When Sc₃Se₂ (space group Pnma) is calculated with r²SCAN, the bulk modulus is 89 GPa.